{"formula": "W_Si substitutional defect at the coincidence-site interface of tetragonal-phase WSi2(110) and N-terminated TiN(111)", "case": "one antisite in an interface area of 0.71 nm², surface-cell ratio 4:9, relative rotation 0.2°, mismatch accommodated in TiN (1.2%, 0.4%)", "xc": "r²SCAN", "remark": "not checked against measurements; an idealized interface, with no sites tried inside the TiN", "E_seg,FS (antisite, bulk WSi2 substitutional site to WSi2 fracture surface, negative if bound) [eV]": -4.17}